Relaxed structures from a DFT study of these cases:
- a single Mo adatom on TiN(111), with a full layer of NH in the places of the next N
- a 2-atom Mo cluster on TiN(111), with a full layer of NH in the places of the next N
- a 3-atom Mo cluster on TiN(111), with a full layer of NH in the places of the next N
- a 4-atom Mo cluster on TiN(111), with a full layer of NH in the places of the next N
- a 5-atom Mo cluster on TiN(111), with a full layer of NH in the places of the next N
- a 6-atom Mo cluster on TiN(111), with a full layer of NH in the places of the next N

They can include metastable forms and reference structures, such as a clean host or a free molecule. Learned potentials proposed many of the starting structures, and made any amorphous part.

A slab (H12Mo3N48O12Ti48, net moment 1.8 μB), relaxed in r2SCAN+rVV10 with the first 48 atoms held:
123
Lattice="10.3475 0 0 -5.1737 8.9612 0 0 0 28.9" pbc="T T F"
O 1.725 0 2
O 6.898 0 2
O -0.862 1.494 2
O 4.311 1.494 2
O 1.725 2.987 2
O 6.898 2.987 2
O -0.862 4.481 2
O 4.311 4.481 2
O -3.449 5.974 2
O 1.725 5.974 2
O -0.862 7.468 2
O 4.311 7.468 2
Ti 3.449 0 2.95
Ti 8.623 0 2.95
Ti 0.862 1.494 2.95
Ti 6.036 1.494 2.95
Ti -1.725 2.987 2.95
Ti 3.449 2.987 2.95
Ti 0.862 4.481 2.95
Ti 6.036 4.481 2.95
Ti -1.725 5.974 2.95
Ti 3.449 5.974 2.95
Ti -4.312 7.468 2.95
Ti 0.862 7.468 2.95
N 0 0 4.17
N 5.174 0 4.17
N 2.587 1.494 4.17
N 7.761 1.494 4.17
N 0 2.987 4.17
N 5.174 2.987 4.17
N -2.587 4.481 4.17
N 2.587 4.481 4.17
N 0 5.974 4.17
N 5.174 5.974 4.17
N -2.587 7.468 4.17
N 2.587 7.468 4.17
Ti 1.725 0 5.389
Ti 6.898 0 5.389
Ti -0.862 1.494 5.389
Ti 4.311 1.494 5.389
Ti 1.725 2.987 5.389
Ti 6.898 2.987 5.389
Ti -0.862 4.481 5.389
Ti 4.311 4.481 5.389
Ti -3.449 5.974 5.389
Ti 1.725 5.974 5.389
Ti -0.862 7.468 5.389
Ti 4.311 7.468 5.389
N 3.449 0 6.605
N 8.618 0 6.611
N 0.855 1.481 6.615
N 6.029 1.506 6.615
N -1.725 2.987 6.605
N 3.444 2.988 6.611
N 0.865 4.476 6.611
N 6.038 4.486 6.611
N -1.71 5.974 6.615
N 3.449 5.974 6.62
N -4.309 7.463 6.611
N 0.865 7.472 6.611
Ti 5.168 0.006 7.817
Ti 2.585 1.486 7.817
Ti 7.759 1.502 7.817
Ti -0.006 2.982 7.818
Ti -2.579 4.478 7.817
Ti 2.575 4.46 7.847
Ti 5.197 5.974 7.847
Ti -2.579 7.47 7.817
Ti 2.575 7.489 7.847
Ti 5.155 3.021 7.857
Ti 0.038 5.974 7.857
Ti 5.155 8.928 7.857
N 4.293 1.514 9.046
N 9.467 1.474 9.045
N 6.891 3.013 9.045
N -0.836 4.474 9.046
N -0.836 7.474 9.045
N -3.457 8.935 9.045
N 6.888 0.018 9.059
N 1.715 2.97 9.06
N 4.304 4.493 9.052
N -3.429 5.974 9.059
N 1.738 5.974 9.052
N 4.305 7.456 9.051
Ti 3.449 5.975 10.138
Ti 0.856 1.483 10.232
Ti 6.03 1.504 10.231
Ti -1.713 5.974 10.231
Ti 3.449 0 10.266
Ti 8.605 0.016 10.296
Ti -1.725 2.987 10.266
Ti 3.431 2.972 10.297
Ti 0.858 4.458 10.297
Ti 6.058 4.489 10.296
Ti -4.289 7.46 10.296
Ti 0.858 7.491 10.296
N 5.144 0.034 11.352
N 2.572 1.45 11.353
N 7.746 1.537 11.352
N -0.03 2.953 11.353
N -2.542 4.472 11.352
N -2.542 7.476 11.352
N 0.002 0.003 11.473
N 5.176 2.984 11.473
N -0.004 5.974 11.473
N 2.392 4.143 11.763
N 5.563 5.974 11.761
N 2.393 7.804 11.761
H 0.293 0.507 12.315
H 5.468 2.48 12.314
H -0.587 5.975 12.314
H 5.079 0.042 12.367
H 2.599 1.389 12.367
H 7.772 1.597 12.367
H -0.096 2.945 12.367
H -2.503 4.419 12.367
H -2.503 7.53 12.367
H 2.026 3.508 12.514
Mo 4.205 4.664 12.489
Mo 1.936 5.974 12.489
H 6.294 5.974 12.514
Mo 4.205 7.284 12.489
H 2.027 8.438 12.514

A slab (H12Mo3N48O12Ti48, net moment 1.6 μB), relaxed in r2SCAN+rVV10 with the first 48 atoms held:
123
Lattice="10.3475 0 0 -5.1737 8.9612 0 0 0 28.9" pbc="T T F"
O 1.725 0 2
O 6.898 0 2
O -0.862 1.494 2
O 4.311 1.494 2
O 1.725 2.987 2
O 6.898 2.987 2
O -0.862 4.481 2
O 4.311 4.481 2
O -3.449 5.974 2
O 1.725 5.974 2
O -0.862 7.468 2
O 4.311 7.468 2
Ti 3.449 0 2.95
Ti 8.623 0 2.95
Ti 0.862 1.494 2.95
Ti 6.036 1.494 2.95
Ti -1.725 2.987 2.95
Ti 3.449 2.987 2.95
Ti 0.862 4.481 2.95
Ti 6.036 4.481 2.95
Ti -1.725 5.974 2.95
Ti 3.449 5.974 2.95
Ti -4.312 7.468 2.95
Ti 0.862 7.468 2.95
N 0 0 4.17
N 5.174 0 4.17
N 2.587 1.494 4.17
N 7.761 1.494 4.17
N 0 2.987 4.17
N 5.174 2.987 4.17
N -2.587 4.481 4.17
N 2.587 4.481 4.17
N 0 5.974 4.17
N 5.174 5.974 4.17
N -2.587 7.468 4.17
N 2.587 7.468 4.17
Ti 1.725 0 5.389
Ti 6.898 0 5.389
Ti -0.862 1.494 5.389
Ti 4.311 1.494 5.389
Ti 1.725 2.987 5.389
Ti 6.898 2.987 5.389
Ti -0.862 4.481 5.389
Ti 4.311 4.481 5.389
Ti -3.449 5.974 5.389
Ti 1.725 5.974 5.389
Ti -0.862 7.468 5.389
Ti 4.311 7.468 5.389
N 3.447 0 6.611
N 8.623 0 6.603
N 0.864 1.491 6.611
N 6.037 1.496 6.611
N -1.724 2.987 6.609
N 3.449 2.987 6.625
N 0.864 4.483 6.611
N 6.037 4.479 6.611
N -1.724 5.974 6.603
N 3.447 5.974 6.611
N -4.312 7.467 6.609
N 0.862 7.469 6.609
Ti 10.337 0.001 7.826
Ti 2.581 1.484 7.829
Ti 7.765 1.485 7.826
Ti -0.002 2.987 7.812
Ti 5.185 2.987 7.829
Ti -2.582 4.49 7.826
Ti 2.582 4.49 7.829
Ti -0.01 5.974 7.826
Ti 5.175 5.976 7.812
Ti -2.581 7.459 7.826
Ti 2.592 7.476 7.826
Ti 0.001 8.96 7.812
N 6.892 0.033 9.049
N -0.831 1.483 9.049
N 4.31 1.496 9.047
N 1.727 2.987 9.047
N 6.92 2.987 9.042
N -0.831 4.492 9.049
N 4.31 4.479 9.047
N 6.892 5.942 9.049
N 1.714 5.993 9.042
N 4.287 7.446 9.049
N -0.887 7.49 9.049
N -3.46 8.943 9.042
Ti -1.685 2.987 10.213
Ti 6.016 7.433 10.213
Ti 0.843 7.503 10.213
Ti 8.623 0 10.303
Ti 0.882 1.434 10.293
Ti 6.077 1.541 10.293
Ti 3.449 2.987 10.323
Ti 6.078 4.434 10.293
Ti 0.883 4.54 10.293
Ti -1.724 5.974 10.303
Ti 3.388 5.987 10.293
Ti -1.786 8.949 10.293
N 7.81 1.501 11.35
N -2.538 4.474 11.35
N -0.018 6.02 11.35
N -2.618 7.429 11.35
N 2.556 7.507 11.35
N 5.155 8.915 11.35
N 5.143 0.054 11.477
N 2.505 1.352 11.467
N 0.063 2.987 11.477
N 5.337 2.988 11.467
N 2.505 4.622 11.467
N 5.143 5.921 11.477
H -0.535 2.988 12.308
H 5.441 6.438 12.308
H 0.268 8.498 12.308
H 7.762 1.545 12.364
H 7.762 4.432 12.364
H 0.044 6 12.364
H 2.544 7.445 12.364
H -2.63 7.492 12.364
H -5.131 8.936 12.364
Mo 4.202 1.684 12.518
Mo 1.944 2.987 12.518
Mo 4.202 4.292 12.518
H 2.824 1.905 13.834
H 4.698 2.988 13.835
H 2.823 4.072 13.832

A slab (H12Mo3N48O12Ti48, net moment 1.5 μB), relaxed in RPBE with the first 48 atoms held:
123
Lattice="10.3475 0 0 -5.1737 8.9612 0 0 0 28.9" pbc="T T F"
O 1.725 0 2
O 6.898 0 2
O -0.862 1.494 2
O 4.311 1.494 2
O 1.725 2.987 2
O 6.898 2.987 2
O -0.862 4.481 2
O 4.311 4.481 2
O -3.449 5.974 2
O 1.725 5.974 2
O -0.862 7.468 2
O 4.311 7.468 2
Ti 3.449 0 2.95
Ti 8.623 0 2.95
Ti 0.862 1.494 2.95
Ti 6.036 1.494 2.95
Ti -1.725 2.987 2.95
Ti 3.449 2.987 2.95
Ti 0.862 4.481 2.95
Ti 6.036 4.481 2.95
Ti -1.725 5.974 2.95
Ti 3.449 5.974 2.95
Ti -4.312 7.468 2.95
Ti 0.862 7.468 2.95
N 0 0 4.17
N 5.174 0 4.17
N 2.587 1.494 4.17
N 7.761 1.494 4.17
N 0 2.987 4.17
N 5.174 2.987 4.17
N -2.587 4.481 4.17
N 2.587 4.481 4.17
N 0 5.974 4.17
N 5.174 5.974 4.17
N -2.587 7.468 4.17
N 2.587 7.468 4.17
Ti 1.725 0 5.389
Ti 6.898 0 5.389
Ti -0.862 1.494 5.389
Ti 4.311 1.494 5.389
Ti 1.725 2.987 5.389
Ti 6.898 2.987 5.389
Ti -0.862 4.481 5.389
Ti 4.311 4.481 5.389
Ti -3.449 5.974 5.389
Ti 1.725 5.974 5.389
Ti -0.862 7.468 5.389
Ti 4.311 7.468 5.389
N 3.449 0 6.639
N 8.617 0.001 6.645
N 0.855 1.481 6.648
N 6.029 1.506 6.648
N -1.725 2.987 6.639
N 3.443 2.986 6.645
N 0.865 4.475 6.645
N 6.04 4.486 6.645
N -1.71 5.974 6.648
N -4.308 7.463 6.644
N 0.865 7.473 6.645
N 3.449 5.974 6.654
Ti 5.168 0.008 7.876
Ti 2.583 1.485 7.876
Ti 7.757 1.502 7.876
Ti -0.006 2.98 7.876
Ti 5.153 3.023 7.914
Ti -2.577 4.479 7.876
Ti 2.576 4.462 7.9
Ti 0.041 5.974 7.914
Ti 5.195 5.974 7.9
Ti -2.578 7.469 7.876
Ti 2.576 7.487 7.9
Ti 5.153 8.925 7.914
N 6.89 0.015 9.136
N 4.292 1.516 9.119
N 9.466 1.471 9.119
N 1.716 2.973 9.136
N 6.889 3.015 9.119
N -0.833 4.475 9.119
N 4.303 4.496 9.13
N -3.432 5.974 9.136
N 1.742 5.974 9.13
N -0.833 7.473 9.119
N 4.303 7.452 9.13
N -3.459 8.933 9.119
Ti 3.449 5.974 10.235
Ti 3.449 0 10.35
Ti 0.852 1.476 10.324
Ti 6.026 1.511 10.324
Ti -1.725 2.987 10.35
Ti -1.705 5.974 10.324
Ti 8.601 0.02 10.396
Ti 3.428 2.968 10.396
Ti 0.856 4.452 10.396
Ti 6.064 4.49 10.396
Ti -4.284 7.459 10.396
Ti 0.856 7.496 10.396
N 5.141 0.035 11.471
N 2.573 1.448 11.471
N 7.747 1.539 11.471
N -0.033 2.953 11.471
N -2.541 4.47 11.471
N -2.541 7.479 11.471
N 0.005 0.008 11.613
N 5.178 2.979 11.613
N -0.009 5.974 11.612
N 2.39 4.139 11.91
N 5.568 5.974 11.909
N 2.39 7.809 11.91
H 5.068 0.057 12.49
H 0.292 0.506 12.467
H 2.591 1.373 12.49
H 7.765 1.614 12.49
H 5.466 2.481 12.466
H -0.106 2.931 12.49
H -2.485 4.417 12.49
H -0.585 5.974 12.466
H -2.485 7.532 12.49
Mo 4.215 4.648 12.628
Mo 1.917 5.974 12.628
Mo 4.215 7.3 12.628
H 2.02 3.5 12.662
H 6.307 5.975 12.662
H 2.021 8.449 12.662

A slab (H12Mo3N48O12Ti48, net moment 0.9 μB), relaxed in PBEsol with the first 48 atoms held:
123
Lattice="10.3475 0 0 -5.1737 8.9612 0 0 0 28.9" pbc="T T F"
O 1.725 0 2
O 6.898 0 2
O -0.862 1.494 2
O 4.311 1.494 2
O 1.725 2.987 2
O 6.898 2.987 2
O -0.862 4.481 2
O 4.311 4.481 2
O -3.449 5.974 2
O 1.725 5.974 2
O -0.862 7.468 2
O 4.311 7.468 2
Ti 3.449 0 2.95
Ti 8.623 0 2.95
Ti 0.862 1.494 2.95
Ti 6.036 1.494 2.95
Ti -1.725 2.987 2.95
Ti 3.449 2.987 2.95
Ti 0.862 4.481 2.95
Ti 6.036 4.481 2.95
Ti -1.725 5.974 2.95
Ti 3.449 5.974 2.95
Ti -4.312 7.468 2.95
Ti 0.862 7.468 2.95
N 0 0 4.17
N 5.174 0 4.17
N 2.587 1.494 4.17
N 7.761 1.494 4.17
N 0 2.987 4.17
N 5.174 2.987 4.17
N -2.587 4.481 4.17
N 2.587 4.481 4.17
N 0 5.974 4.17
N 5.174 5.974 4.17
N -2.587 7.468 4.17
N 2.587 7.468 4.17
Ti 1.725 0 5.389
Ti 6.898 0 5.389
Ti -0.862 1.494 5.389
Ti 4.311 1.494 5.389
Ti 1.725 2.987 5.389
Ti 6.898 2.987 5.389
Ti -0.862 4.481 5.389
Ti 4.311 4.481 5.389
Ti -3.449 5.974 5.389
Ti 1.725 5.974 5.389
Ti -0.862 7.468 5.389
Ti 4.311 7.468 5.389
N 3.449 0 6.594
N 8.617 0.003 6.6
N 0.856 1.482 6.602
N 6.029 1.505 6.602
N -1.725 2.987 6.594
N 3.443 2.985 6.6
N 0.863 4.474 6.6
N 6.041 4.485 6.6
N -1.711 5.974 6.602
N 3.449 5.974 6.605
N -4.306 7.464 6.6
N 0.863 7.474 6.6
Ti 5.166 0.013 7.801
Ti 2.58 1.481 7.801
Ti 7.754 1.507 7.801
Ti -0.008 2.975 7.801
Ti 5.155 3.02 7.837
Ti -2.572 4.48 7.801
Ti 2.577 4.463 7.817
Ti 0.038 5.974 7.837
Ti 5.194 5.974 7.817
Ti -2.572 7.469 7.801
Ti 2.577 7.485 7.817
Ti 5.155 8.928 7.837
N 6.888 0.018 9.025
N 4.294 1.51 9.015
N 9.468 1.478 9.015
N 1.714 2.97 9.025
N 6.893 3.011 9.015
N -0.839 4.474 9.015
N 4.304 4.494 9.019
N -3.429 5.974 9.025
N 1.74 5.974 9.019
N -0.839 7.475 9.015
N 4.304 7.454 9.019
N -3.454 8.938 9.015
Ti 3.449 5.974 10.094
Ti 3.449 0 10.22
Ti 8.603 0.032 10.24
Ti 0.85 1.472 10.205
Ti 6.024 1.515 10.204
Ti -1.725 2.987 10.22
Ti 3.429 2.956 10.24
Ti 0.845 4.448 10.24
Ti 6.073 4.482 10.24
Ti -1.7 5.974 10.204
Ti -4.274 7.467 10.24
Ti 0.845 7.501 10.24
N 5.149 0.029 11.319
N 2.575 1.459 11.319
N 7.748 1.529 11.319
N -0.024 2.959 11.319
N -2.55 4.474 11.319
N -2.55 7.475 11.319
N 0.002 0.004 11.442
N 5.176 2.984 11.442
N -0.004 5.974 11.442
N 2.406 4.168 11.684
N 5.535 5.975 11.684
N 2.406 7.782 11.684
H 5.08 0.033 12.342
H 0.294 0.509 12.299
H 2.606 1.396 12.343
H 7.78 1.592 12.343
H 5.469 2.478 12.298
H -0.095 2.955 12.343
H -2.512 4.415 12.343
H -0.589 5.975 12.298
H -2.512 7.534 12.343
H 2.032 3.519 12.443
Mo 4.217 4.645 12.39
Mo 1.914 5.974 12.39
H 6.284 5.975 12.443
Mo 4.216 7.303 12.39
H 2.032 8.43 12.442

A slab (H12Mo4N48O12Ti48, net moment 1 μB), relaxed in r2SCAN+rVV10 with the first 48 atoms held:
124
Lattice="10.3475 0 0 -5.1737 8.9612 0 0 0 28.9" pbc="T T F"
O 1.725 0 2
O 6.898 0 2
O -0.862 1.494 2
O 4.311 1.494 2
O 1.725 2.987 2
O 6.898 2.987 2
O -0.862 4.481 2
O 4.311 4.481 2
O -3.449 5.974 2
O 1.725 5.974 2
O -0.862 7.468 2
O 4.311 7.468 2
Ti 3.449 0 2.95
Ti 8.623 0 2.95
Ti 0.862 1.494 2.95
Ti 6.036 1.494 2.95
Ti -1.725 2.987 2.95
Ti 3.449 2.987 2.95
Ti 0.862 4.481 2.95
Ti 6.036 4.481 2.95
Ti -1.725 5.974 2.95
Ti 3.449 5.974 2.95
Ti -4.312 7.468 2.95
Ti 0.862 7.468 2.95
N 0 0 4.17
N 5.174 0 4.17
N 2.587 1.494 4.17
N 7.761 1.494 4.17
N 0 2.987 4.17
N 5.174 2.987 4.17
N -2.587 4.481 4.17
N 2.587 4.481 4.17
N 0 5.974 4.17
N 5.174 5.974 4.17
N -2.587 7.468 4.17
N 2.587 7.468 4.17
Ti 1.725 0 5.389
Ti 6.898 0 5.389
Ti -0.862 1.494 5.389
Ti 4.311 1.494 5.389
Ti 1.725 2.987 5.389
Ti 6.898 2.987 5.389
Ti -0.862 4.481 5.389
Ti 4.311 4.481 5.389
Ti -3.449 5.974 5.389
Ti 1.725 5.974 5.389
Ti -0.862 7.468 5.389
Ti 4.311 7.468 5.389
N 3.453 0.005 6.605
N 8.622 0.002 6.609
N 0.856 1.487 6.611
N 6.03 1.504 6.616
N 3.447 2.985 6.614
N 8.615 2.988 6.609
N 0.864 4.469 6.614
N 6.043 4.484 6.616
N -1.716 5.972 6.616
N 3.459 5.965 6.615
N -4.307 7.46 6.61
N 0.861 7.469 6.606
Ti 2.576 1.486 7.812
Ti 7.763 1.497 7.814
Ti -0.02 2.977 7.827
Ti 5.163 3.017 7.848
Ti -2.577 4.478 7.831
Ti 2.571 4.467 7.837
Ti 0.029 5.963 7.837
Ti 5.201 5.977 7.843
Ti -2.573 7.478 7.815
Ti 2.585 7.462 7.797
Ti 5.178 8.936 7.839
Ti -0.006 8.954 7.81
N 6.883 0.028 9.039
N 4.308 1.511 9.045
N 9.464 1.483 9.04
N 6.889 3.014 9.045
N 4.307 4.5 9.036
N 1.733 5.975 9.037
N -0.833 7.454 9.041
N 4.295 7.477 9.041
N -3.446 8.93 9.038
N 1.723 2.969 9.059
N -0.831 4.449 9.056
N -3.432 5.962 9.063
Ti 8.596 0.028 10.238
Ti 0.859 1.452 10.226
Ti -1.683 5.97 10.206
Ti 3.428 6.012 10.15
Ti 6.012 1.528 10.319
Ti 3.447 2.978 10.301
Ti 8.631 2.964 10.314
Ti 0.877 4.431 10.309
Ti -4.269 7.442 10.289
Ti 0.872 7.499 10.256
Ti -1.722 8.959 10.254
Ti 6.017 4.513 10.356
N 2.559 1.423 11.33
N -2.513 7.47 11.336
N -0.013 8.96 11.346
N -0.017 2.928 11.36
N 7.787 1.45 11.527
N 5.018 2.953 11.495
N -2.482 4.471 11.531
N 0.032 5.989 11.487
N 2.539 7.553 11.476
N 5.175 8.947 11.477
N 2.381 4.071 11.831
N 5.657 6.018 11.851
H 0.303 0.525 12.295
H 8.08 0.852 12.312
H 2.669 1.388 12.34
Mo 6.737 3.004 12.332
H -2.078 4.992 12.316
H -2.481 7.557 12.35
H -0.028 2.914 12.377
Mo 1.945 5.95 12.434
H -0.474 6.191 12.356
Mo 4.234 7.312 12.42
H 0.001 8.932 12.362
H 2.031 3.365 12.503
Mo 4.286 4.592 12.508
H 6.431 6.048 12.526
H 5.814 4.147 13.571
H 3.466 6.023 13.658

A slab (H12Mo4N48O12Ti48, net moment 1.9 μB), relaxed in r2SCAN+rVV10 with the first 48 atoms held:
124
Lattice="10.3475 0 0 -5.1737 8.9612 0 0 0 28.9" pbc="T T F"
O 1.725 0 2
O 6.898 0 2
O -0.862 1.494 2
O 4.311 1.494 2
O 1.725 2.987 2
O 6.898 2.987 2
O -0.862 4.481 2
O 4.311 4.481 2
O -3.449 5.974 2
O 1.725 5.974 2
O -0.862 7.468 2
O 4.311 7.468 2
Ti 3.449 0 2.95
Ti 8.623 0 2.95
Ti 0.862 1.494 2.95
Ti 6.036 1.494 2.95
Ti -1.725 2.987 2.95
Ti 3.449 2.987 2.95
Ti 0.862 4.481 2.95
Ti 6.036 4.481 2.95
Ti -1.725 5.974 2.95
Ti 3.449 5.974 2.95
Ti -4.312 7.468 2.95
Ti 0.862 7.468 2.95
N 0 0 4.17
N 5.174 0 4.17
N 2.587 1.494 4.17
N 7.761 1.494 4.17
N 0 2.987 4.17
N 5.174 2.987 4.17
N -2.587 4.481 4.17
N 2.587 4.481 4.17
N 0 5.974 4.17
N 5.174 5.974 4.17
N -2.587 7.468 4.17
N 2.587 7.468 4.17
Ti 1.725 0 5.389
Ti 6.898 0 5.389
Ti -0.862 1.494 5.389
Ti 4.311 1.494 5.389
Ti 1.725 2.987 5.389
Ti 6.898 2.987 5.389
Ti -0.862 4.481 5.389
Ti 4.311 4.481 5.389
Ti -3.449 5.974 5.389
Ti 1.725 5.974 5.389
Ti -0.862 7.468 5.389
Ti 4.311 7.468 5.389
N 0.856 1.499 6.612
N 6.037 1.496 6.61
N -1.715 2.99 6.614
N 3.444 2.991 6.62
N 0.863 4.481 6.616
N 6.036 4.476 6.607
N -1.725 5.974 6.602
N 3.444 5.974 6.616
N 0.864 7.468 6.612
N 6.025 7.465 6.612
N -1.73 8.959 6.605
N 3.449 8.958 6.611
Ti 10.34 -0.001 7.815
Ti 2.573 1.47 7.814
Ti 7.768 1.494 7.812
Ti 5.179 2.991 7.813
Ti -2.591 4.489 7.802
Ti -0.004 5.977 7.807
Ti 5.162 5.954 7.818
Ti -2.598 7.452 7.822
Ti 2.598 7.466 7.842
Ti -0.012 8.956 7.8
Ti 0.016 2.999 7.869
Ti 2.568 4.508 7.855
N 6.899 0.029 9.03
N -0.835 1.491 9.037
N 4.323 1.494 9.043
N 1.73 2.987 9.034
N 6.924 2.993 9.031
N -0.825 4.483 9.045
N 6.873 5.944 9.039
N -0.896 7.475 9.037
N -3.465 8.942 9.036
N 4.326 4.487 9.053
N 1.716 5.991 9.076
N 4.282 7.449 9.055
Ti 3.43 2.986 10.188
Ti -1.738 5.964 10.24
Ti 0.852 7.483 10.201
Ti 6.005 7.471 10.223
Ti 0.892 1.457 10.262
Ti 6.084 1.486 10.268
Ti -1.685 2.993 10.266
Ti 6.076 4.474 10.282
Ti -1.767 8.944 10.298
Ti 8.588 0.114 10.352
Ti 0.908 4.54 10.351
Ti 3.392 5.951 10.404
N -0.064 6.04 11.333
N -2.623 7.436 11.339
N 2.545 7.541 11.335
N 5.18 8.941 11.343
N 5.137 0.002 11.434
N 5.134 2.958 11.416
N 2.551 1.391 11.459
N 7.821 1.465 11.455
N 0.058 2.991 11.498
N -2.536 4.497 11.512
N 5.154 5.961 11.479
N 2.287 4.976 11.965
H 0.373 8.476 12.234
H -0.512 2.841 12.336
H -2.208 5.118 12.258
H -0.085 6.093 12.349
H 5.598 6.428 12.273
H 2.548 7.636 12.346
H 0.03 0.005 12.357
Mo 6.851 2.892 12.367
Mo 1.978 2.986 12.419
H -2.611 7.511 12.353
Mo 4.203 4.33 12.516
Mo 4.271 1.591 12.604
H 1.852 5.63 12.629
H 5.941 1.666 13.546
H 5.869 4.222 13.467
H 3.415 3.002 13.719

A slab (H12Mo5N48O12Ti48), relaxed in r2SCAN+rVV10 with the first 48 atoms held:
125
Lattice="10.3475 0 0 -5.1737 8.9612 0 0 0 28.9" pbc="T T F"
O 1.725 0 2
O 6.898 0 2
O -0.862 1.494 2
O 4.311 1.494 2
O 1.725 2.987 2
O 6.898 2.987 2
O -0.862 4.481 2
O 4.311 4.481 2
O -3.449 5.974 2
O 1.725 5.974 2
O -0.862 7.468 2
O 4.311 7.468 2
Ti 3.449 0 2.95
Ti 8.623 0 2.95
Ti 0.862 1.494 2.95
Ti 6.036 1.494 2.95
Ti -1.725 2.987 2.95
Ti 3.449 2.987 2.95
Ti 0.862 4.481 2.95
Ti 6.036 4.481 2.95
Ti -1.725 5.974 2.95
Ti 3.449 5.974 2.95
Ti -4.312 7.468 2.95
Ti 0.862 7.468 2.95
N 0 0 4.17
N 5.174 0 4.17
N 2.587 1.494 4.17
N 7.761 1.494 4.17
N 0 2.987 4.17
N 5.174 2.987 4.17
N -2.587 4.481 4.17
N 2.587 4.481 4.17
N 0 5.974 4.17
N 5.174 5.974 4.17
N -2.587 7.468 4.17
N 2.587 7.468 4.17
Ti 1.725 0 5.389
Ti 6.898 0 5.389
Ti -0.862 1.494 5.389
Ti 4.311 1.494 5.389
Ti 1.725 2.987 5.389
Ti 6.898 2.987 5.389
Ti -0.862 4.481 5.389
Ti 4.311 4.481 5.389
Ti -3.449 5.974 5.389
Ti 1.725 5.974 5.389
Ti -0.862 7.468 5.389
Ti 4.311 7.468 5.389
N 3.441 0.005 6.612
N 8.622 0.003 6.615
N 0.856 1.496 6.615
N 6.038 1.485 6.612
N -1.722 2.984 6.62
N 3.449 2.984 6.614
N 0.876 4.476 6.616
N 6.035 4.477 6.611
N -1.72 5.977 6.603
N 3.452 5.979 6.614
N 0.869 7.466 6.611
N 6.023 7.482 6.621
Ti 2.555 1.498 7.815
Ti 7.747 1.471 7.838
Ti 0.022 2.998 7.844
Ti 5.17 2.965 7.825
Ti -2.581 4.502 7.792
Ti 0.009 5.967 7.816
Ti 5.179 5.974 7.821
Ti -2.593 7.463 7.811
Ti 2.608 7.476 7.821
Ti -0.011 8.947 7.832
Ti 10.328 0.032 7.884
Ti 2.61 4.487 7.855
N -0.865 1.499 9.029
N 4.321 1.475 9.047
N 6.886 2.991 9.011
N -0.829 4.502 9.025
N 4.329 4.478 9.029
N -3.451 5.992 9.042
N -0.887 7.434 9.022
N 1.683 0.011 9.068
N 6.887 0.001 9.078
N 1.757 2.99 9.073
N 1.752 5.944 9.053
N 4.292 7.516 9.073
Ti -1.714 3.009 10.113
Ti 6.043 4.474 10.189
Ti -1.712 5.974 10.225
Ti 0.841 7.424 10.201
Ti -1.75 8.947 10.208
Ti 3.516 2.939 10.26
Ti 0.906 4.438 10.35
Ti 3.511 6.024 10.274
Ti 5.984 7.473 10.298
Ti 8.517 0.051 10.406
Ti 6.06 1.449 10.392
Ti 0.887 1.6 10.379
N 2.651 1.428 11.343
N 2.514 7.403 11.324
N -0.095 8.858 11.314
N -2.575 4.469 11.385
N -0.032 0.13 11.462
N 5.133 2.889 11.508
N 2.736 4.555 11.48
N 0.022 5.963 11.456
N -2.644 7.429 11.471
N 4.934 6.457 11.879
N 7.417 0.925 12.03
N 0.66 3.009 12.006
H 2.175 4.711 12.321
H 0.122 6.529 12.304
H 2.441 7.356 12.337
H -2.198 7.884 12.271
H -4.807 8.77 12.349
H -0.105 8.94 12.327
H 2.771 1.462 12.352
Mo -1.061 1.84 12.369
Mo 7.011 2.932 12.404
Mo 4.622 4.5 12.424
Mo -0.926 4.28 12.476
Mo 6.806 5.775 12.54
H 4.462 7.094 12.539
H 1.477 2.99 12.622
H 7.006 0.232 12.658
H -1.933 5.543 13.517
H 6.072 4.408 13.666
